Simulation summary

| compound | space group | system | functional | result |
|---|---|---|---|---|
| α-gallium nitride | - | Ag substitutional on Ga (Ag_Ga), charge -1, spin 1/2, about C3v symmetry, nucleus: N with 3 Ga at 1.88 to 1.90 Å and 1 Ag at 2.20 Å, 3.53 Å from the atom with the most spin, mean of 3 alike | r2SCAN on HSE06 geometries | ¹⁴N nuclear quadrupole coupling constant -1.08 MHz; net spin within the atom's Voronoi cell 0.068 electrons |
| wurtzite aluminum nitride | - | complex of a S substitutional on N and a Sc substitutional on Al (S_N–Sc_Al), charge 0, spin 1/2, about Cs symmetry, nucleus: N with 4 Al at 1.87 to 1.91 Å, 5.34 Å from the atom with the most spin | DFT-HSE06 | ¹⁴N nuclear quadrupole coupling constant 0.36 MHz; EFG asymmetry parameter η 0.89; net spin within the atom's Voronoi cell 0.004 electrons; net s-electron spin within the atom's projector augmented-wave sphere 0.001 electrons; PAW-sphere p spin population of the atom 0.002 electrons |
| β-silicon nitride | - | complex of an Al substitutional on Si and a Mg substitutional on Si (Al_Si–Mg_Si), charge 0, spin 1/2, about C1 symmetry, nucleus: N with 2 Si at 1.73 Å and 1 Mg at 2.05 Å, with the most spin | r2SCAN on HSE06 geometries | ¹⁴N nuclear quadrupole coupling constant 2.72 MHz; net spin within the atom's Voronoi cell 0.516 electrons |
| h-BN | P63/mmc | Al on B's site next to N on B's site, at the measured lattice, charge +1, spin 1/2, about C1 symmetry, nucleus: N with 3 B at 1.42 to 1.45 Å, 2.89 Å from the atom with the most spin | r2SCAN on HSE06 geometries | ¹⁴N nuclear quadrupole coupling constant -0.25 MHz; net spin within the atom's Voronoi cell 0.030 electrons |